We ran BEEF-vdW on VSn₂ (space group P6₂22) and found that its E_form is 0.19 eV per atom.
We ran HSE06 hybrid DFT on MoCo₃Si₅ (space group P3m1) (remark: doubtful: it includes the strain energy of another functional's geometry) and found that its E_form is -0.25 eV per atom.